DFT results

WMo3Te2Se6 [P-6m2] / r2SCAN+rVV10 shifted to the HSE06 gap / calculated onset–gap separation (E_onset − E_gap) 0.50 eV / threshold energy for direct absorption of 10 per micrometer 1.73 eV / α at 589 nm (direct transitions only) 16 per μm / photovoltaic efficiency limit of a 0.5 μm film from direct optical transitions 18.6 %